Crystal, System, Theory, Remark, Result
adsorbate-free Mo(110), "C atom (bonded to O and W; one of 3 alike) of intact adsorbed W(CO)6, areal coverage of 0.89 per square nanometer", r2SCAN ΔSCF on r2SCAN+rVV10 geometries, "its lab check passed, but had no case like this; partly dissociated, with a bond stretched by over 18%", C 1s XPS peak position on a Fermi-referenced binding-energy scale calibrated with one measured line 286.05 eV
clean copper (111) surface, "trichloro(propyl)silane adsorbed, lateral cell area: 0.88 nm²", transition-state theory on rev-vdW-DF2//r2SCAN+rVV10, this method missed its lab check on desorption, "Arrhenius activation energy of molecular desorption at 250 °C 0.48 eV; lg(k_des/s⁻¹), molecular desorption, T = 150 °C 11.3; lg(k_des/s⁻¹), molecular desorption, T = 250 °C 12.5"